DFT results

[r2SCAN] hexagonal In3Pd2Zr3 in No. 189: ρλ along the worst axis = 31.9 ×10⁻¹⁶ Ω m²